At the DFT-r2SCAN level, an H-decorated As vacancy near the Al₂O₃ interface on the Ga-terminated GaAs(001) surface (distance into GaAs from interface 1: 1.7 Å (upper cation-terminated (001) face of GaAs, Al₂O₃ overlayer)) (remark: one site in one model; the defect moves or rebonds away from this site; includes a wider rearrangement of the stack; its depth differs with its charge; not checked against measurements) shows a binding energy (positive if bound) relative to a free H atom (charge -2 before and after) of 2.93 eV.

According to HISS, missing O atom with H added, near the boundary of amorphous La₂O₃ on amorphous SiO₂ (1.6 Å from interface 1 on the amorphous SiO₂ side) (remark: one site in one model; not checked against measurements) has a binding energy (positive if bound) relative to a free H atom (charge 0 before and after) of 1.28 eV and a binding energy (positive if bound) relative to a free H atom (Fermi level at the CBM of amorphous La2O3) of 3.29 eV.

According to HISS, an As vacancy plus H close to the interface between Al₂O₃ and the cation-terminated (001) face of In₀.₅Ga₀.₅As (distance into In₀.₅Ga₀.₅As from interface 1: 7.9 Å (upper cation-terminated (001) face of In₀.₅Ga₀.₅As, Al₂O₃ overlayer)) (remark: one site in one model; not checked against measurements) has a binding energy (positive if bound) relative to a free H atom (charge +1 before and after) of 1.97 eV, a binding energy (positive if bound) relative to a free H atom (charge 0 before and after) of 2.94 eV, a binding energy (positive if bound) relative to a free H atom (Fermi level at the VBM of In0.5Ga0.5As) of 2.56 eV, a binding energy (positive if bound) relative to a free H atom (Fermi level at mid-gap of In0.5Ga0.5As) of 2.39 eV and a binding energy (positive if bound) relative to a free H atom (Fermi level at the CBM of In0.5Ga0.5As) of 2.81 eV.

According to HISS, an O vacancy with added H near the interface of monoclinic HfO₂(001) on amorphous SiO₂ (at a depth of 0.8 Å in monoclinic HfO₂ from interface 2) (remark: one site in one model; the defect moves or rebonds away from this site; the passivant doesn't stay bonded at the defect; includes a wider rearrangement of the stack; its depth differs with its charge; not checked against measurements) has a binding energy (positive if bound) relative to a free H atom (Fermi level at the VBM of monoclinic HfO2) of 5.90 eV and a binding energy (positive if bound) relative to a free H atom (Fermi level at mid-gap of monoclinic HfO2) of 2.64 eV.

At the DFT-HSE06 level, an O vacancy with added H near the interface of amorphous Al2O3 on amorphous SiO2 (1.7 Å into the amorphous SiO2 from interface 1) (remark: one site in one model; the passivant doesn't stay bonded at the defect; not checked against measurements) shows a binding energy (positive if bound) relative to a free H atom (Fermi level at the VBM of amorphous Al2O3) of 4.79 eV.

According to DFT-r2SCAN, N on O's site with added H near the interface of amorphous HfO2 on amorphous In2O3 (2.3 Å into the amorphous In2O3 from interface 1) (remark: one site in one model; includes a wider rearrangement of the stack; the passivant doesn't stay bonded at the defect; not checked against measurements) has a binding energy (positive if bound) relative to a free H atom (charge +4 before and after) of 2.91 eV and a binding energy (positive if bound) relative to a free H atom (charge +3 before and after) of 3.83 eV.

According to DFT-HSE06, a Si vacancy with added H near the interface of SiO2 on 4H-SiC(11-20) (2.3 Å deep in the 4H-SiC, measured from interface 1) (remark: one site in one model; the defect moves or rebonds away from this site; not checked against measurements) has a binding energy (positive if bound) relative to a free H atom (charge -1 before and after) of 3.85 eV.

At the DFT-r2SCAN level, nitrogen substituting for oxygen together with added hydrogen near the amorphous Al₂O₃/amorphous In₃GaZn₂O₈ interface (2.4 Å from interface 1 on the amorphous In₃GaZn₂O₈ side) (remark: one site in one model; includes a wider rearrangement of the stack; the passivant doesn't stay bonded at the defect; not checked against measurements) shows a binding energy (positive if bound) relative to a free H atom (charge +1 before and after) of 4.05 eV.

At the HISS level, the near-interfacial Zn-on-In defect (H added) in Al₂O₃ (amorphous) on In₂O₃(001) (bixbyite) (3.9 Å inside the bixbyite In₂O₃ layer, measured from interface 1) (remark: one site in one model; its depth differs with its charge; not checked against measurements) shows a binding energy (positive if bound) relative to a free H atom (charge 0 before and after) of 5.03 eV, a binding energy (positive if bound) relative to a free H atom (Fermi level at mid-gap of bixbyite In2O3) of 4.67 eV and a binding energy (positive if bound) relative to a free H atom (Fermi level at the CBM of bixbyite In2O3) of 2.89 eV.

According to HISS, a V_O–H pair near the Al₂O₃/GaN(0001) heterointerface (a-Al₂O₃/GaN(0001) Ga-face, interface 1, 1.1 Å into the a-Al₂O₃) (remark: one site in one model; includes a wider rearrangement of the stack; its depth differs with its charge; not checked against measurements) has a binding energy (positive if bound) relative to a free H atom (Fermi level at the CBM of GaN) of 2.97 eV.

According to r2SCAN+rVV10, an O dangling bond (backed by two Hf) with added H near the interface of amorphous HfO2 on monolayer WS2 (1.4 Å into the amorphous HfO2 from interface 2) (remark: one site in one model; a lower structure may be missing; not checked against measurements) has a binding energy (positive if bound) relative to a free H atom (charge 0 before and after) of 5.26 eV, a binding energy (positive if bound) relative to a free H atom (Fermi level at the VBM of monolayer WS2) of 4.96 eV, a binding energy (positive if bound) relative to a free H atom (Fermi level at mid-gap of monolayer WS2) of 4.10 eV and a binding energy (positive if bound) relative to a free H atom (Fermi level at the CBM of monolayer WS2) of 3.25 eV.

At the HISS level, a V_N–H complex near the SiO₂/polar GaN interface (SiO₂/GaN interface 2, nitrogen-polar (000-1) orientation of the GaN, 5.9 Å into the GaN) (remark: one site in one model; the passivant doesn't stay bonded at the defect; not checked against measurements) shows a binding energy (positive if bound) relative to a free H atom (charge +2 before and after) of 3.45 eV and a binding energy (positive if bound) relative to a free H atom (Fermi level at mid-gap of GaN) of 2.19 eV.